formula  method  result
P63/mmc Ti2AlN(10-10)/F-43m GaSb(110)  r2SCAN+rVV10  minimum distance across the interface d_min 2.54 angstrom; dipole-induced potential shift at the interface -0.399 eV
Pa-3 CuS2(110)/P42/mnm SnO2(100)  r2SCAN+rVV10  minimum distance across the interface d_min 2.05 angstrom; dipole-induced potential shift at the interface -0.875 eV
Fm-3m Co2FeAl(111) on R-3m CdCl2(0001)  r2SCAN+rVV10  minimum distance across the interface d_min 2.33 angstrom; dipole-induced potential shift at the interface -0.0878 eV
Fm-3m YN(100)/P3121 AlAsO4(01-12)  r2SCAN+rVV10  minimum distance across the interface d_min 1.87 angstrom